Simulation summary

adsorbate-free Cu(111), reaction EtSH → SEt* + H* (dissociative adsorption), lateral cell area of 0.88 nm² / rev-vdW-DF2//r2SCAN+rVV10 (remark: r2SCAN+rVV10 missed its lab check on barriers) / activation barrier (from the adsorbed state) 0.44 eV / transition-state energy (relative to the separated reactants) -0.29 eV / reverse barrier 0.86 eV / overall barrier (largest rise from any state to a later one) 0.44 eV
(001)-(2×1) surface of Ge, clean away from the reaction site, reaction SiH2Cl* → SiHCl* + H* (decomposition of an adsorbed fragment; the group's H moves to a surface Ge atom that is bonded to its site, and its Si atom bonds to a surface Ge atom that is bonded to its site) at neighbouring atoms of two dimers in one row (Ge-SiH2Cl and Ge-Cl), lateral cell area of 2.56 nm² / r2SCAN+rVV10 (remark: this method missed its lab check on barriers; a state with two lone dangling bonds may have a lower, spin-polarized form) / activation barrier (from the start of the path) 0.72 eV / reverse barrier 0.49 eV
dimerized Si(100)-(2×1) with one NH2 at the same end of every dimer in the row and one H at the opposite end, etch step (*Si)2(*SiH)Si(NH2) + H2O(g) + H2O(g) → (*Si)2(*SiH)Si(OH) + H2O(g) + NH3(g) (H2O replacing NH2, with a second H2O as the proton's relay), 1.18 nm² slab model / RPBE//r2SCAN+rVV10 (remark: r2SCAN+rVV10 missed its lab check on barriers) / activation barrier (from the adsorbed state) 1.02 eV / transition-state energy (relative to the separated reactants) 0.66 eV / reverse barrier (from the adsorbed products) 0.91 eV
clean TiN(100), reaction benzaldehyde → C7H6O* (in which its C bonds to the surface's N), slab cell with a surface area of 1.16 nm² / rev-vdW-DF2//r2SCAN+rVV10 (remark: r2SCAN+rVV10 missed its lab check on barriers) / activation barrier (from the adsorbed state) 0.94 eV / transition-state energy (relative to the separated reactants) -0.94 eV